Al2K3Sb3 (space group No. 63)
functional: r2SCAN+rVV10
electron occupation of the 3p subshell per potassium atom: 6.0
centroid of the occupied K 3p PDOS (E_VBM = 0): -14.74 eV
electron occupation of the 3p subshell per aluminum atom: 1.9
electron occupation of the 5s subshell per antimony atom: 1.6
centroid of the occupied Sb 5s PDOS (E_VBM = 0): -8.63 eV
electron occupation of the 5p subshell per antimony atom: 4.1

NbHf2Sc3N6 (space group No. 12)
functional: r2SCAN
Nb NQCC (absolute value): 6.45 MHz
highest Nb NQR frequency: 1.04 MHz